Computed values

When conduction electrons in triclinic SrSiO₃ [P1̄] is calculated with HSE06 with spin–orbit coupling, the Seebeck coefficient at 600 K and a carrier concentration of 1e+18 cm⁻³ is -488 μV K⁻¹, the Seebeck coefficient at 600 K and a carrier concentration of 1e+19 cm⁻³ is -293 μV K⁻¹ and the Seebeck coefficient at 600 K and a carrier concentration of 1e+20 cm⁻³ is -120 μV K⁻¹.
We ran r2SCAN+rVV10 on orthorhombic BaCu₂SnSe₄ [Ama2] and found that its vibrational contribution to the free energy at 50 K is 22 meV atom⁻¹, its vibrational contribution to the free energy at 100 K is 16 meV atom⁻¹, its vibrational contribution to the free energy at 200 K is -10 meV atom⁻¹, its vibrational contribution to the free energy at 298 K is -47 meV atom⁻¹, its vibrational contribution to the free energy at 600 K is -205 meV atom⁻¹ and its vibrational contribution to the free energy at 1000 K is -474 meV atom⁻¹.
When trigonal ordered HfSe₀.₅S₁.₅ [P3̄m1] is calculated with r2SCAN with spin–orbit coupling (remark: The undoped crystal's own electrons and holes change the coefficient by 10 μV/K or more up to 10¹⁸ per cm³ at 900 K, and the second set's often at heavier doping and lower temperature too. Those values hang on the gap, and on giving electrons and holes the same relaxation time. r2SCAN usually makes a gap too narrow. HSE06 gives these bands a gap of 1.44 eV), the relaxation-time-normalized electrical conductivity of the undoped crystal at 600 K is 0.00039 ×10¹⁸ per Ω m s and the relaxation-time-normalized electrical conductivity of the undoped crystal at 900 K is 0.020 ×10¹⁸ per Ω m s.
We ran r2SCAN+U on monoclinic LuWO₄ [P2/c] (at 300 K) and found that its ω at 50% κph accumulation is 60 cm⁻¹ and its ω at 90% κph accumulation is 234 cm⁻¹.
We ran HSE06 with spin–orbit coupling on conduction electrons in trigonal Ag₂GaAlO₄ [P3̄m1] and found that its Seebeck coefficient at 900 K and a carrier concentration of 1e+18 cm⁻³ is -541 μV K⁻¹, its Seebeck coefficient at 900 K and a carrier concentration of 1e+19 cm⁻³ is -344 μV K⁻¹ and its Seebeck coefficient at 900 K and a carrier concentration of 1e+20 cm⁻³ is -161 μV K⁻¹.
When tetragonal ordered Cd₀.₅Zn₀.₅Te [I4̄2d] is calculated with r2SCAN+rVV10 and r2SCAN, the Fröhlich α (electrons) is 0.271, the polaron binding energy for electrons is 6.1 meV, the electron-polaron mass m_pol is 0.10 m_0, the valence-band Fröhlich constant is 0.590, the stabilisation energy of the hole polaron is 13 meV and the average LO phonon energy is 22 meV.
When Na2CuF4 [P21/c] is calculated with DFT-HSE06, the ion-clamped dielectric constant is 2.02, the refractive index (RI) is 1.42, the birefringence is 0.048, the normal-incidence reflectance below the band gap is 0.030 and the clamped-ion polarisability is 5.07 Å³ per formula unit.
We ran r2SCAN+rVV10 and r2SCAN on orthorhombic CsP₇ [Pbcm] and found that its frequency of the most intense IR-active phonon is 194 cm⁻¹, its intensity of the strongest infrared line is 58.8 km/mol, its ΣI_IR is 241 km/mol and its highest longitudinal-optic (LO) polar mode frequency is 487 cm⁻¹.
We ran DFT-r2SCAN on CaRhIn [Pnma] and found that its energy below which phonons contribute half of the electrical resistivity at 77 K is 9.2 meV.
When monoclinic CaVSi₂O₆ [C2/c] is calculated with r2SCAN+U, the specific heat cv at 298 K is 0.687 J/(g K).
We ran DFT-HSE06 on monoclinic Na₅P₃O₁₀ [C2/c] and found that its ion-clamped dielectric constant is 2.19, its refractive index (RI) is 1.48, its birefringence is 0.030, its normal-incidence reflectance below the band gap is 0.038 and its clamped-ion polarisability is 15.7 Å³ per formula unit. In the lab, Na5P3O10 (α) shows a refractive index of 1.504 (at 589 nm, greatest principal value).
We ran r2SCAN+rVV10 on TlTmSe2 [R-3m] (at 600 K) and found that its upper cut-off frequency enclosing 50% of the integrated spectral thermal conductivity κ(ω) for 100 nm grains is 52 cm⁻¹ and its upper cut-off frequency enclosing 90% of the integrated spectral thermal conductivity κ(ω) for 100 nm grains is 148 cm⁻¹.
We ran DFT-r2SCAN on tetragonal YbCuAs₂ [P4/nmm] and found that its E_f is -0.79 eV/atom.
We ran DFT-r2SCAN on orthorhombic ErSi [Cmcm] and found that its a-axis plasma energy is 2.2 eV, its plasma frequency along the b axis is 3.0 eV and its c-axis plasma frequency is 5.8 eV.
When orthorhombic V₃AlC [Cmcm] is calculated with DFT-r2SCAN, the vibrational contribution to the free energy at 50 K is 63 meV atom⁻¹, the vibrational contribution to the free energy at 100 K is 62 meV atom⁻¹, the vibrational contribution to the free energy at 200 K is 54 meV atom⁻¹, the vibrational contribution to the free energy at 298 K is 38 meV atom⁻¹, the vibrational contribution to the free energy at 600 K is -47 meV atom⁻¹ and the vibrational contribution to the free energy at 1000 K is -216 meV atom⁻¹.
We ran r2SCAN+rVV10 on defect chalcopyrite CdGa₂Se₄ (at 300 K) and found that its size of cubic forces relative to harmonic forces in per cent for classical thermal motion is 19, its four-phonon percentage of the total scattering rate of heat-carrying phonons is 10 and its coherences' conductivity κC as a percentage of total lattice thermal conductivity is 1.